DFT results

Q: What does DFT (PBEsol) give for CsRbSiBrI5 (Imm2)?
A: The V/N is 38.4 Å³/atom.

Task: estimate the DFT (PBE) result for SnGe9 (No. 44).
Answer: V/N 25.1 Å³/atom

Task: estimate the revTPSS result for Hf2CN (P4/mmm) (-0.8% biaxial strain in the (001) plane).
Answer: V/N 11.7 Å³/atom

Q: What does DFT (PBE) give for GeSiO4 (Cmmm) (+2.4% uniaxial strain along [100])?
A: The V/N is 9.0 Å³/atom.

Q: What does DFT (PBE) give for Y3ScCu4 (No. 229) (+3% biaxial strain in the (001) plane)?
A: The V/N is 20.9 Å³/atom.

Q: What does DFT (r2SCAN) give for rock-salt scandium monosulphide (No. 225) (+1% biaxial strain in the (001) plane) (remark: without LO-TO splitting)?
A: The highest-frequency Γ mode without LO–TO splitting is 323 cm⁻¹.

Q: What does r²SCAN+rVV10 give for Co2Al9 (No. 14)?
A: The DOS within ~0.4 eV of E_F is 0.251 states/eV per atom.

Task: estimate the TPSS result for RbAgO (No. 139).
Answer: electron effective mass 0.55 m_e